rev-vdW-DF2 gives the reaction Ru(MeCp)2* → Ru(MeCp)* + (MeCp)* on Ru(0001) precovered with 7.5 NH per nm² (1.59 nm² cell) (remark: the layer has a lower arrangement that the search missed; DFT didn't follow the whole path) a breaking Ru-C bond distance at the TS of 2.19 Å, an abs(ν$_{imag}$) at the TS, rigid slab of 70 cm-1, a q$_{Bader}$(ads) at the TS of -0.38 e and a zero-point energy correction to the forward activation energy of -0.21 eV.